Calculated properties

rev-vdW-DF2 gives CH3CHCH3/NiSi(010) (Ni/Si-terminated, axis convention b < a < c) (remark: this method missed its lab check) a formation energy (against CH4(g) and H2(g)) of 0.95 eV.
RPBE//rev-vdW-DF2 gives adsorbed Pt(cyclo-CCHCHCHCH) on the (111) facet of platinum (remark: the same calculation in rev-vdW-DF2 missed its lab check; an adsorbate's ring lies on the surface, and has nearly left its metal) a formation energy (against Pt(s), CH4(g) and H2(g)) of 7.50 eV.
optB88-vdW//rev-vdW-DF2 predicts that SiH3SiH2 adsorbed on the CO-precovered (3.4 nm⁻²), Co/Si-terminated CoSi(100) surface (1.17 nm² cell) (remark: the same calculation in rev-vdW-DF2 missed its lab check on clean surfaces) has a formation energy (against SiH4(g) and H2(g)) of -2.24 eV and a change in adsorption energy from the clean surface (positive if weaker) of -0.13 eV.
RPBE//rev-vdW-DF2 gives Mo(cyclo[C(CH2)CHCHCHCHCH])(PhMe) adsorbed on Mo(110) precovered with 9.1 O per nm² (1.75 nm² cell) (remark: the same calculation in rev-vdW-DF2 missed its lab check on clean surfaces) a formation energy (against Mo(s), CH4(g) and H2(g)) of 17.84 eV.
RPBE//rev-vdW-DF2 gives AlH3I adsorbed on Al-terminated D023-ZrAl3(110) (remark: the same calculation in rev-vdW-DF2 missed its lab check) a formation energy (against Al(s), HI(g) and H2(g)) of -1.80 eV.
r2SCAN predicts that O interstitial defect in a low-density amorphous InGaZnO4 network (5.53 g cm⁻³) (at a site where it rests at charge 0 as a peroxide ion, with O bonded to Zn at 1.89 Å, In at 2.10 Å, and O bonded to Ga at 1.88 Å, Zn at 2.13 Å, Fermi level at the conduction band minimum, against ½O2) (remark: a learned potential made the glass; not checked against measurements, and a related check on crystals missed; one site in one model) has a formation energy (charge -2) of -0.92 eV.
HSE06 predicts that near-interfacial Cu_i defect in an a-HfO2/a-In3GaZn2O8 stack (0.5 Å into the amorphous In3GaZn2O8 from interface 2, bonded to 4 O + 1 Zn at charge +3, bonded to 2 O + 1 Zn at charge +1, Fermi level at the VBM of amorphous In3GaZn2O8, against fcc Cu) (remark: one site in one model; includes a wider rearrangement of the stack; not converged with the cell's size; a hybrid's energy for a metal is a doubtful reference; not checked against measurements) has a formation energy (charge +3) of -4.06 eV.
optB88-vdW//rev-vdW-DF2 predicts that Al-terminated NiAl(100) slab with adsorbed cyclo[C(CHCH2)CCCHCH] (remark: the same calculation in rev-vdW-DF2 missed its lab check) has a formation energy (against CH4(g) and H2(g)) of 6.24 eV.
r2SCAN gives Zn_Hf near the a-HfO2/a-InGa3Zn2O8 interface (2.5 Å into the amorphous HfO2 from interface 2, at a site bonded to 6 O, Fermi level at the VBM of amorphous InGa3Zn2O8, against hcp Zn and hcp Hf) (remark: one site in one model; not converged with the cell's size; not checked against measurements) a formation energy (charge -1) of 9.52 eV.
HISS predicts that near-interfacial O_i defect in an a-La2O3/a-SiO2 stack (5.3 Å into the amorphous La2O3 from interface 1, bonded to 3 La + 1 O at charge +2, bonded to 4 La at charge -2, Fermi level at the VBM of amorphous La2O3, against O2 molecules) (remark: one site in one model; includes a wider rearrangement of the stack; the defect moves or rebonds away from this site; not checked against measurements) has a formation energy (charge -2) of 3.79 eV.
HISS gives interstitial N near the interface of SiO2 on Si3N4 (5.9 Å into the amorphous Si3N4 from interface 1, bonded to 3 Si at charge +1, bonded to 3 Si at charge -1, Fermi level at the VBM of amorphous Si3N4, against N2 molecules) (remark: one site in one model; the defect moves or rebonds away from this site; not checked against measurements) a formation energy (charge +1) of 0.37 eV.
HISS gives a near-interface V_Ga for SiO2 on polar-face GaN (3.3 Å into the GaN from interface 1, the Ga face, (0001), of GaN against SiO2, at a site bonded to 4 N, Fermi level at the VBM of GaN, against α-Ga) (remark: one site in one model; a broken-symmetry spin state; a hybrid's energy for a metal is a doubtful reference; not checked against measurements) a formation energy (charge +1) of 6.49 eV.